Simulation summary

CdHg2S3 (Cmc21) by r²SCAN => ΔEf -0.4 eV atom⁻¹
Au2CrO2 (P-3m1), on the lattice of Ag2CrO2 by GGA-PBEsol => lowest ω_opt(Γ) (< 0 if imaginary) 29.00 1/cm
Zn3CdBi2P2N8 (P1) by GGA-PBEsol => static dielectric constant κ 22
BaBiAs (P21/m), on the lattice of BaSbAs by GGA-PBEsol (remark: doubtful) => mean density of states in a window of roughly ±0.2 eV centred on EF 0.356 states/eV per atom